crystal & symmetry & case & method & largest displacement of a host atom [Å] \\
\hline
Ga$_{4}$P$_{3}$N & P$\bar{4}$3m, no. 215 & point defect N$_{i}^{0}$, supercell size: 32 atoms & PBE & 0.682 \\